formula & symmetry & case & expt. & theory & remark & result \\
\hline
hexagonal AlAu2Ti & P63/mmc & - & - & r²SCAN+SOC & - & formation energy -0.46 eV per atom \\
rhombohedral HfO3Zn & R3c & - & - & r²SCAN+D3(BJ) & - & electron effective mass 0.41 m_0 \\
rhombohedral FeNb2V3 & R-3m & -3% biaxial strain in the (0001) plane & - & SevenNet-l3i5 (machine-learned potential) & - & cell volume per atom 14.3 Å^3/atom \\
trigonal C3Nb2V & P-3m1 & - & - & PET-OMAD-S (machine-learned potential) & - & cell volume per atom 10.3 Å^3/atom \\
chalcopyrite magnesium germanium arsenide & - & - & - & GGA-PBEsol & - & G_Hill 24.84 GPa; VRH Young's modulus 65.09 GPa; elastic stiffness coefficient c11 85.74 GPa; elastic stiffness coefficient c12 43.83 GPa; elastic stiffness coefficient c13 47.70 GPa; elastic stiffness coefficient c33 67.44 GPa \\
rhombohedral ordered TaAs0.5P0.5 & R3m & - & - & HSE12s & - & electronic density of states near the Fermi level (within about 0.2 eV) 0.472 states/eV per atom; mean Fermi velocity ⟨vF⟩ 5.323 10⁵ m/s \\
trigonal AsHf2Ti2 & P-3m1 & - & - & LAK & - & cell volume per atom 20.5 Å^3/atom \\
VIr2Rh & P4/mmm & -1% biaxial strain in the (110) plane & - & r²SCAN & - & cell volume per atom 13.5 Å^3/atom \\
cubic Al4Bi3Sb & P-43m & - & - & HSE06 & - & electron effective mass 0.03 m_0 \\
orthorhombic Nb2Si2TaTi & Immm & - & - & r²SCAN+SOC & - & electronic density of states near the Fermi level (within about 0.4 eV) 0.512 states/eV per atom \\
1T-palladium ditelluride & - & -0.75% uniaxial strain along [0001] & - & AM05 & without LO-TO splitting & highest-frequency Γ mode without LO–TO splitting 179 cm-1 \\
rhombohedral CPZr2 & R-3m & - & - & GGA-PBEsol & - & cell volume per atom 15.3 Å^3/atom \\
cubic RuTeTi & F-43m & - & - & PBEsol+DMFT & - & calculated band gap 0.82 eV \\
triclinic HSTl & P-1 & - & - & HSE06+D3(BJ) & - & calculated band gap 1.36 eV \\
B20 NiSi & P213 & +1.2% uniaxial strain along [111] & unstrained NiSi (orthorhombic, Pnma): density = 5.92 g/cm³ (theoretical density) & r²SCAN & - & lattice parameter a 4.471 Å; mass density 6.449 g/cm3; mean nearest-neighbor separation 2.337 Å; minimum first-shell distance around Si 2.332 Å; largest Si–ligand distance in the first coordination shell 2.431 Å; average lateral strain -0.390 % \\
tetragonal Ba2Br2MgS2 & I4/mmm & -2% biaxial strain in the (100) plane & - & LDA & - & calculated direct band gap 2.578 eV \\